DFT results

L12 PdPt3; rSCAN; near-Fermi-level density of states (DOS, window half-width ≈ 0.2 eV): 1.618 states/eV per atom; avg. Fermi velocity vF: 3.336 10⁵ m/s
BiTaSe4 (P-6m2), -1.5% biaxial strain in the (0001) plane; rev-vdW-DF2; near-Fermi-level density of states (DOS, window half-width ≈ 0.2 eV): 0.757 states/eV per atom
L12-ordered NiPt3; r2SCAN meta-GGA; near-Fermi-level density of states (DOS, window half-width ≈ 0.2 eV): 1.327 states/eV per atom; DOS spin polarization near EF: -47.57 %; largest atomic spin magnetic moment: 1.049 μ_B
Ta2Si3C5 (P3m1); DFT (PBE); near-Fermi-level density of states (DOS, window half-width ≈ 0.2 eV): 0.216 states/eV per atom
tantalum tungsten telluride (TaWTe4) (P-6m2); DFT-LDA; near-Fermi-level density of states (DOS, window half-width ≈ 0.2 eV): 0.518 states/eV per atom
WMo (Cmmm), +1.5% biaxial strain in the (010) plane, other dimensions held; LAK; near-Fermi-level density of states (DOS, window half-width ≈ 0.2 eV): 0.444 states/eV per atom; avg. Fermi velocity vF: 7.789 10⁵ m/s; ⟨σ∥⟩ (tension positive): 8.788 GPa
TiNbSe2Te2 (Pm); r2SCAN meta-GGA; near-Fermi-level density of states (DOS, window half-width ≈ 0.2 eV): 0.522 states/eV per atom
A15 V3Au; DFT-LDA; near-Fermi-level density of states (DOS, window half-width ≈ 0.2 eV): 1.823 states/eV per atom